Calculated properties

## Pb4Sn2S2TeSe3 in Cm
HSE06 hybrid DFT results
computed band gap: 0.64 eV

## MoZrN2(10-10) in No. 157, thickness t = 15.1 Å
DFT (PBEsol) results
computed band gap: 0.00 eV